CuMnSnS$_{4}$ [Imma] by DFT (r2SCAN) => occupation n_3d per Cu atom 9.7, Cu 3d-band center vs. E$_{F}$ (occupied states) -2.22 eV, occupation n_3d per Mn atom 5.2, Mn 3d-band center vs. E$_{F}$ (occupied states) -3.54 eV, occupation n_5s per Sn atom 1.2, Sn 5s-band center vs. E$_{F}$ (occupied states) -8.86 eV
K2Ca(CO3)2 [R-3m] by DFT (r2SCAN) => occupation n_3p per K atom 6.0, centroid of the occupied K 3p PDOS (E$_{VBM}$ = 0) -12.08 eV, occupation n_2p per C atom 1.4, centroid of the occupied C 2p PDOS (E$_{VBM}$ = 0) -6.02 eV, occupation n_2p per O atom 4.9, centroid of the occupied O 2p PDOS (E$_{VBM}$ = 0) -3.13 eV
C4H7O3N [Pc] by r2SCAN+rVV10 => occupation n_2p per N atom 4.2, centroid of the occupied N 2p PDOS (E$_{VBM}$ = 0) -4.56 eV
K$_{5}$PuO$_{5}$ [C2/c] by r2SCAN+U => occupation n_3p per K atom 5.9, centroid of the occupied K 3p PDOS (E$_{VBM}$ = 0) -13.48 eV, occupation n_6d per Pu atom 1.7, centroid of the occupied Pu 6d PDOS (E$_{VBM}$ = 0) -2.81 eV, occupation n_5f per Pu atom 4.7, centroid of the occupied Pu 5f PDOS (E$_{VBM}$ = 0) -1.65 eV
K6VBr8 [Fm-3m] by r2SCAN+U+rVV10 => occupation n_3p per K atom 6.0, centroid of the occupied K 3p PDOS (E$_{VBM}$ = 0) -13.21 eV, occupation n_3d per V atom 3.6, centroid of the occupied V 3d PDOS (E$_{VBM}$ = 0) -0.61 eV, occupation n_4p per Br atom 5.7, centroid of the occupied Br 4p PDOS (E$_{VBM}$ = 0) -2.42 eV
Ca$_{2}$Au$_{3}$In$_{5}$ [Cmc2$_{1}$] by DFT (r2SCAN) => occupation n_5d per Au atom 9.6, Au 5d-band center vs. E$_{F}$ (occupied states) -5.05 eV, occupation n_5s per In atom 1.3, In 5s-band center vs. E$_{F}$ (occupied states) -5.52 eV, occupation n_5p per In atom 2.4, In 5p-band center vs. E$_{F}$ (occupied states) -3.01 eV
PbGa2UI8 (lead gallium uranium iodide) [P2/m] by r2SCAN+U => occupation n_6d per U atom 2.3, occupation n_5f per U atom 2.9, centroid of the occupied U 5f PDOS (E$_{VBM}$ = 0) -1.33 eV, occupation n_5p per I atom 5.2, centroid of the occupied I 5p PDOS (E$_{VBM}$ = 0) -2.00 eV
La$_{4}$Ru$_{2}$Rh [Fdd2] by DFT (r2SCAN) => occupation n_5d per La atom 2.1, La 5d-band center vs. E$_{F}$ (occupied states) -2.07 eV, occupation n_4f per La atom 0.2, La 4f-band center vs. E$_{F}$ (occupied states) -1.62 eV, occupation n_4d per Ru atom 7.4, Ru 4d-band center vs. E$_{F}$ (occupied states) -1.85 eV
K$_{2}$MgHgF$_{6}$ [Fm$\bar{3}$m] by DFT (r2SCAN) => occupation n_3p per K atom 6.0, centroid of the occupied K 3p PDOS (E$_{VBM}$ = 0) -10.74 eV, occupation n_5d per Hg atom 9.9, centroid of the occupied Hg 5d PDOS (E$_{VBM}$ = 0) -3.47 eV, occupation n_2p per F atom 5.8, centroid of the occupied F 2p PDOS (E$_{VBM}$ = 0) -1.98 eV
La$_{2}$Ir$_{4}$Ge$_{3}$P [P$\bar{4}$m2] by DFT (r2SCAN) => occupation n_4s per Ge atom 1.4, Ge 4s-band center vs. E$_{F}$ (occupied states) -9.48 eV, occupation n_4p per Ge atom 2.8, Ge 4p-band center vs. E$_{F}$ (occupied states) -4.01 eV, occupation n_3p per P atom 3.5, P 3p-band center vs. E$_{F}$ (occupied states) -4.63 eV
Ni$_{5}$Al$_{2}$Ge [I4/mmm] by DFT (r2SCAN) => occupation n_3d per Ni atom 8.9, Ni 3d-band center vs. E$_{F}$ (occupied states) -2.17 eV, occupation n_3p per Al atom 2.5, Al 3p-band center vs. E$_{F}$ (occupied states) -4.70 eV, occupation n_4s per Ge atom 1.5, Ge 4s-band center vs. E$_{F}$ (occupied states) -9.81 eV
Pb$_{8}$O$_{5}$(AsO$_{4}$)$_{2}$ [C2/m] by DFT (r2SCAN) => occupation n_6s per Pb atom 1.7, centroid of the occupied Pb 6s PDOS (E$_{VBM}$ = 0) -5.64 eV, occupation n_6p per Pb atom 1.1, centroid of the occupied Pb 6p PDOS (E$_{VBM}$ = 0) -2.57 eV, occupation n_4s per As atom 0.5, centroid of the occupied As 4s PDOS (E$_{VBM}$ = 0) -8.73 eV
Cs2PbZnBr6 [Fm-3m] by r2SCAN+rVV10 => occupation n_5p per Cs atom 6.0, centroid of the occupied Cs 5p PDOS (E$_{VBM}$ = 0) -7.23 eV, occupation n_6s per Pb atom 1.9, centroid of the occupied Pb 6s PDOS (E$_{VBM}$ = 0) -6.65 eV, occupation n_6p per Pb atom 1.4, occupation n_3d per Zn atom 10
CeRuSiH [P4/nmm] by DFT (r2SCAN) => occupation n_5d per Ce atom 2.0, Ce 5d-band center vs. E$_{F}$ (occupied states) -2.98 eV, occupation n_4f per Ce atom 1.1, Ce 4f-band center vs. E$_{F}$ (occupied states) -0.45 eV, occupation n_4d per Ru atom 7.5, Ru 4d-band center vs. E$_{F}$ (occupied states) -2.50 eV
CaBe2Ge2-type ThNi$_{2}$P$_{2}$ by DFT (r2SCAN) => occupation n_6d per Th atom 2.9, occupation n_5f per Th atom 0.7, Th 5f-band center vs. E$_{F}$ (occupied states) -2.42 eV, occupation n_3d per Ni atom 8.8, Ni 3d-band center vs. E$_{F}$ (occupied states) -2.67 eV, occupation n_3p per P atom 3.6
Lu$_{2}$WO$_{6}$ [C2/c] by DFT (r2SCAN) => occupation n_5d per Lu atom 1.1, centroid of the occupied Lu 5d PDOS (E$_{VBM}$ = 0) -3.46 eV, occupation n_4f per Lu atom 14, centroid of the occupied Lu 4f PDOS (E$_{VBM}$ = 0) -2.26 eV, occupation n_5d per W atom 3.1, centroid of the occupied W 5d PDOS (E$_{VBM}$ = 0) -5.32 eV
Si$_{64}$Se [P$\bar{4}$3m] by DFT (r2SCAN) => occupation n_3p per Si atom 2.8, Si 3p-band center vs. E$_{F}$ (occupied states) -4.08 eV, occupation n_4p per Se atom 4.1, Se 4p-band center vs. E$_{F}$ (occupied states) -5.12 eV
C$_{15}$H$_{15}$NO$_{6}$S [P$\bar{1}$] by r2SCAN+rVV10 => occupation n_2p per N atom 3.7, centroid of the occupied N 2p PDOS (E$_{VBM}$ = 0) -5.44 eV, occupation n_3p per S atom 1.5, centroid of the occupied S 3p PDOS (E$_{VBM}$ = 0) -7.14 eV
Sc8MnAl2 [Immm] by DFT (r2SCAN) => occupation n_3d per Sc atom 1.9, Sc 3d-band center vs. E$_{F}$ (occupied states) -1.21 eV, occupation n_3d per Mn atom 5.7, Mn 3d-band center vs. E$_{F}$ (occupied states) -2.68 eV, occupation n_3p per Al atom 2.9, Al 3p-band center vs. E$_{F}$ (occupied states) -1.85 eV
LaAuGa$_{2}$ [Cmcm] by DFT (r2SCAN) => occupation n_5d per La atom 2.3, La 5d-band center vs. E$_{F}$ (occupied states) -2.88 eV, occupation n_4f per La atom 0.2, La 4f-band center vs. E$_{F}$ (occupied states) -2.08 eV, occupation n_5d per Au atom 9.5, Au 5d-band center vs. E$_{F}$ (occupied states) -5.20 eV
YAgSeS [R$\bar{3}$m] by DFT (r2SCAN) => occupation n_4d per Ag atom 9.9, centroid of the occupied Ag 4d PDOS (E$_{VBM}$ = 0) -3.34 eV, occupation n_4d per Y atom 1.7, occupation n_4p per Se atom 4.9, centroid of the occupied Se 4p PDOS (E$_{VBM}$ = 0) -2.42 eV, occupation n_3p per S atom 4.7
C$_{14}$H$_{12}$F$_{2}$N$_{4}$O$_{4}$ [Cc] by r2SCAN+rVV10 => occupation n_2p per N atom 3.6, centroid of the occupied N 2p PDOS (E$_{VBM}$ = 0) -4.46 eV, occupation n_2p per F atom 5.3, centroid of the occupied F 2p PDOS (E$_{VBM}$ = 0) -5.61 eV
LaNi$_{3}$CuAl [P2/m] by DFT (r2SCAN) => occupation n_5d per La atom 2.5, La 5d-band center vs. E$_{F}$ (occupied states) -2.79 eV, occupation n_4f per La atom 0.2, La 4f-band center vs. E$_{F}$ (occupied states) -1.99 eV, occupation n_3d per Ni atom 8.9, Ni 3d-band center vs. E$_{F}$ (occupied states) -1.84 eV
Ti5MoRh4 [P4/mmm] by DFT (r2SCAN) => occupation n_3d per Ti atom 2.8, Ti 3d-band center vs. E$_{F}$ (occupied states) -2.52 eV, occupation n_4d per Mo atom 5.5, Mo 4d-band center vs. E$_{F}$ (occupied states) -1.93 eV, occupation n_4d per Rh atom 8.3, Rh 4d-band center vs. E$_{F}$ (occupied states) -3.55 eV
aluminium oxide (Al$_{2}$O$_{3}$) [P2/c] by DFT (r2SCAN) => occupation n_3p per Al atom 0.7, centroid of the occupied Al 3p PDOS (E$_{VBM}$ = 0) -4.48 eV, occupation n_2p per O atom 5.2, centroid of the occupied O 2p PDOS (E$_{VBM}$ = 0) -3.37 eV
RbAu(SeO$_{4}$)$_{2}$ [C2/m] by DFT (r2SCAN) => occupation n_4p per Rb atom 6.0, centroid of the occupied Rb 4p PDOS (E$_{VBM}$ = 0) -7.73 eV, occupation n_5d per Au atom 8.8, centroid of the occupied Au 5d PDOS (E$_{VBM}$ = 0) -3.33 eV, occupation n_4p per Se atom 1.5, centroid of the occupied Se 4p PDOS (E$_{VBM}$ = 0) -5.38 eV
Ba$_{2}$Fe$_{3}$HP$_{6}$O$_{22}$ [P$\bar{1}$] by r2SCAN+U => occupation n_3p per P atom 1.1, centroid of the occupied P 3p PDOS (E$_{VBM}$ = 0) -5.18 eV, occupation n_2p per O atom 5.1, centroid of the occupied O 2p PDOS (E$_{VBM}$ = 0) -2.87 eV
Cu$_{2}$NiGeS$_{4}$ [C2] by DFT (r2SCAN) => occupation n_3d per Cu atom 9.7, centroid of the occupied Cu 3d PDOS (E$_{VBM}$ = 0) -2.20 eV, occupation n_3d per Ni atom 8.5, centroid of the occupied Ni 3d PDOS (E$_{VBM}$ = 0) -2.69 eV, occupation n_4s per Ge atom 1.3, centroid of the occupied Ge 4s PDOS (E$_{VBM}$ = 0) -10.80 eV
La3Zn2In [P4/mmm] by DFT (r2SCAN) => occupation n_5s per In atom 1.2, In 5s-band center vs. E$_{F}$ (occupied states) -5.24 eV, occupation n_5p per In atom 2.0, In 5p-band center vs. E$_{F}$ (occupied states) -1.40 eV
Ba$_{6}$Co$_{2}$ON$_{6}$ [R$\bar{3}$] by DFT (r2SCAN) => occupation n_5p per Ba atom 5.9, Ba 5p-band center vs. E$_{F}$ (occupied states) -13.44 eV, occupation n_3d per Co atom 7.1, Co 3d-band center vs. E$_{F}$ (occupied states) -4.28 eV, occupation n_2p per O atom 5.3, O 2p-band center vs. E$_{F}$ (occupied states) -3.52 eV
CoPd4Ag [P4/mmm] by DFT (r2SCAN) => occupation n_3d per Co atom 7.5, Co 3d-band center vs. E$_{F}$ (occupied states) -2.79 eV, occupation n_4d per Pd atom 9.4, Pd 4d-band center vs. E$_{F}$ (occupied states) -2.56 eV, occupation n_4d per Ag atom 9.8, Ag 4d-band center vs. E$_{F}$ (occupied states) -4.40 eV
strontium dioxide (SrO$_{2}$) [Pnma] by DFT (r2SCAN) => occupation n_2p per O atom 4.7, centroid of the occupied O 2p PDOS (E$_{VBM}$ = 0) -3.03 eV